DFT results

1. chlorine at the Σ3 (111)[1-10] symmetric tilt grain boundary in fcc rhodium, 1 solute atom per 0.75 nm²: r2SCAN (remark: this method missed its lab check) segregation energy from a substitutional site in bulk Rh (negative if bound) (most stable site) -0.12 eV